Calculated properties

formula  symmetry  case  functional  remark  surface energy [J/m²]  experimental value
(001) B20 AlPt surface  -  t_film = 4.9 Å  MEAM (force field)  doubtful  1.24  -
α-CdSO4  Pmn21  (100) surface, 9.8 Å film  PET-OMAD-S (machine-learned potential)  -  0.39  -
Ta₂Nb₂C₃ (tantalum niobium carbide)  R3m  (11-20) surface, t_film = 6.2 Å  MACE-MPA-0 (machine-learned potential)  -  2.77  -
(100) orthorhombic calcium hydride surface  -  t_film = 8.9 Å  PBE+D3  doubtful: it includes the strain energy of another functional's geometry  0.77  -
Mn2InB2  Cmmm  (100) surface, 4.3 Å film  PET-OMat-S (machine-learned potential)  -  2.16  -
(0001) intermetallic AgMg₃ surface  P6₃/mmc  t_film = 9.7 Å  EAM (force field)  -  0.51  -
WP2  Cmc21  (010) surface, 11.1 Å film  DFT-PBE  doubtful: it includes the strain energy of another functional's geometry  1.42  -
ScAl₂P₃ (scandium aluminum phosphide)  P-6m2  (11-20) surface, t_film = 3.6 Å  DFT-PBEsol  -  0.78  -
(111) Cu3Au-type HfRh₃ surface  -  t_film = 9.1 Å  AM05  doubtful: it includes the strain energy of another functional's geometry  2.47  -
Zr2TiN3  P-3m1  (10-10) surface, 10.9 Å film  PET-MAD-S 1.6 (machine-learned potential)  -  2.70  -
(110) ordered Sr₀.₅Ca₀.₅ surface  P4/mmm  t_film = 14.4 Å  AM05  -  0.43  -
(110) intermetallic MgPb surface  P4/mmm  t_film = 13.1 Å  DFT-PBEsol  doubtful: it includes the strain energy of another functional's geometry  0.54  -
(110) zinc-blende cadmium(II) sulfide surface  F-43m  t_film = 12.4 Å  DFT-PBE  doubtful: it includes the strain energy of another functional's geometry  0.35  -
(001) intermetallic TaW₂ surface  Fmmm  t_film = 6.8 Å  optB86b-vdW  doubtful: it includes the strain energy of another functional's geometry  3.72  -
(110) α-molybdenum disilicide surface  -  t_film = 13.5 Å  DFT-PBEsol  -  2.44  -
(100) In₄AlP₂As₃ surface  I-4m2  t_film = 6.3 Å  r2SCAN+D3(BJ)  doubtful: it includes the strain energy of another functional's geometry  0.85  -
Ga₂AlP₃ (gallium aluminum phosphide)  Imm2  (010) surface, t_film = 11.7 Å  DFT-PBE  -  0.72  -
(11-20) NiAs-type chromium monotelluride surface  -  t_film = 10.1 Å  MACE-MPA-0 (machine-learned potential)  -  0.54  -
MgCd2Zn2Te5  R3m  (11-20) surface, 8.9 Å film  DFT (LDA)  doubtful: it includes the strain energy of another functional's geometry  0.40  -
PtAu  P4/mmm  (101) surface, 6.4 Å film  PET-OMat-S (machine-learned potential)  -  1.29  -
(110) chalcopyrite copper gallium selenide surface  I-42d  t_film = 4.0 Å  DFT-PBEsol  -  0.36  -
(100) Si₂CGe surface  Pmn2₁  t_film = 8.4 Å  DFT (r2SCAN)  doubtful: it includes the strain energy of another functional's geometry  1.18  -
Ta₂NbSi₆ (tantalum niobium silicide)  C222  (001) surface, t_film = 19.7 Å  DFT-PBEsol  -  2.66  -
PtPd₅Si₃ (platinum palladium silicide)  Amm2  (010) surface, t_film = 11.1 Å  DFT-PBEsol  -  1.73  -
(11-20) intermetallic NiAuCu₂In₂ surface  P3m1  t_film = 6.6 Å  MACE-MPA-0 (machine-learned potential)  -  0.77  -
(001) GeSiN₂O surface  P2₁  t_film = 14.4 Å  DFT-PBEsol  -  1.58  -
(110) rutile rhodium dioxide surface  -  t_film = 6.3 Å  MACE-MPA-0 (machine-learned potential)  -  0.79  -
(100) Ru₂Sb₂TeS surface  P2₁  t_film = 11.9 Å  PET-MAD-S 1.6 (machine-learned potential)  -  1.05  -
(11-20) intermetallic CoCuSn surface  P6₃/mmc  t_film = 4.2 Å  DFT-PBE  doubtful: it includes the strain energy of another functional's geometry  0.87  -
SrF2  Pnma  (010) surface, 7.5 Å film  DFT-PBE  doubtful: it includes the strain energy of another functional's geometry  0.50  SrF2 (fluorite, Fm-3m): surface energy = 0.356 J/m² (controlled cleavage)
(010) In₂Ga₂As₃Sb surface  Cm  t_film = 6.3 Å  PET-OMAD-S (machine-learned potential)  -  0.51  -
(010) Zn₆SSe₅ surface  Cm  t_film = 18.1 Å  PET-OMAD-S (machine-learned potential)  -  0.39  -